Calculated properties

PET-OMAD-S (machine-learned potential) predicts that AlGaP2 in P-4m2 (-2.25% uniaxial strain along [110]) (remark: without LO-TO splitting) has a highest-frequency Γ mode without LO–TO splitting of 429 cm^-1. DFT (LDA) predicts that Cd2CuO2Cl2 in I4/mmm (remark: without LO-TO splitting) has a highest-frequency Γ mode without LO–TO splitting of 623 cm^-1.